Q: What does HSE03 give for ordered In$_{0.8}$Al$_{0.2}$P$_{0.6}$As$_{0.4}$ (space group R3m, #160)?
A: The calculated maximum gap around the Fermi energy is 1.049 eV and the calculated energy of the lowest unoccupied state relative to the highest occupied state is 1.049 eV.

Task: estimate the GGA-PBEsol result for Cd substituting for Al (site 2 of 2) in In3Al2PAs4 (space group Cm) (1 in 6) (remark: doubtful).
Answer: substitution energy 1.13 eV

Q: What does GGA-PBEsol give for a neutral W-on-Mo antisite in WMoSi4 (space group Cmmm) (36-atom cell)?
A: The mean radial displacement of the defect's first coordination shell (positive outward) is 0.003 Å and the maximum host-atom displacement is 0.004 Å.

Task: estimate the GGA-PBEsol result for ordered In$_{0.5}$Al$_{0.5}$N (space group Pna2$_{1}$, #33).
Answer: calculated band-gap energy 1.57 eV
Experiment gives In0.5Al0.5N (alloy, wurtzite, P63mc) an optical gap of 2.56 eV (film, sputtered on sapphire, degenerate n-type 10^20-10^21 cm-3, Burstein-Moss shifted).

Q: What does GGA-PBEsol give for AgCoSi$_{4}$ (space group R-3m, #166)?
A: The a is 3.793 Å and the c is 21.77 Å.

Q: What does GLLB-SC give for a (11-20) slab of BiTlSeTe (space group R3m, #160) (slab thickness = 6.5 Å)?
A: The calculated minimum direct band gap is 0.621 eV.

Task: estimate the r2SCAN meta-GGA result for a (010) slab of In$_{3}$PAsSb (space group Imm2, #44) (slab thickness = 6.6 Å).
Answer: specific surface energy 0.57 J m⁻²

Q: What does optB88-vdW give for a neutral Y$_{\mathrm{Mg}}$ center (site 1 of 2) in C14 YMg$_{2}$ (36 atoms/cell)?
A: The N(E) within ~0.4 eV of E$_{F}$ is 1.125 states/eV per atom.

Q: What does rSCAN give for a Cd$_{\mathrm{Ga}}$ center in GaIn$_{2}$Sb$_{3}$ (space group I-4m2, #119) (1/5 substitution) (remark: doubtful)?
A: The total spin magnetic moment of the cell is 0.239 μB and the max. atomic spin moment m$_{s}$ is 0.014 μB.

Q: What does PET-OMAD-S (machine-learned potential) give for a (110) slab of VTiC$_{2}$ (space group P4/mmm, #123) (slab thickness = 4.2 Å)?
A: The specific surface energy is 1.75 J m⁻².

Task: estimate the r2SCAN meta-GGA result for a (001) slab of ordered Ge$_{0.4}$Si$_{0.6}$ (space group C2/m, #12) (H-passivated thin film, t = 10.6 Å).
Answer: calculated band-gap energy 1.48 eV

Q: What does MACE-MPA-0 (machine-learned potential) give for ordered Hf$_{0.25}$Ti$_{0.75}$O$_{2}$ (space group C222, #21)?
A: The volume per atom is 12.4 Å3/atom.

Task: estimate the PET-OMat-S (machine-learned potential) result for a neutral Ga$_{\mathrm{In}}$ center (site 1 of 2) in ordered InGa$_{0.5}$Al$_{0.5}$O$_{3}$ (space group R3, #146) (40 atoms per supercell, pure elements as reference).
Answer: defect formation energy -0.48 eV

Q: What does GGA-PBE give for ReMnHg$_{2}$O$_{6}$ (space group Fm-3m, #225) (remark: not the ground state)?
A: The N(E) within ~0.4 eV of E$_{F}$ is 0.395 states/eV per atom, the spin polarisation near the Fermi level is 33.41 %, the highest Γ-point phonon frequency of the simulation cell is 698.8 cm^-1 and the max. atomic spin moment m$_{s}$ is 3.361 μB.

Q: What does revPBE give for Ga4P3N (space group P-43m) (remark: doubtful)?
A: The N(E) within ~0.4 eV of E$_{F}$ is 0.031 states/eV per atom.

Q: What does vdW-DF2 give for a nanosheet of ordered NbW$_{0.5}$Mo$_{0.5}$S$_{4}$ (space group Cm, #8) (2-layer slab)?
A: The E$_{vac}$ − E$_{F}$ is 6.26 eV.